Cr3Si-type AsV3 by SevenNet-0 (machine-learned potential) => formation energy -0.4 eV atom⁻¹
Al3PdPt2 (P4/mmm) by r2SCAN+rVV10 => formation energy -0.9 eV atom⁻¹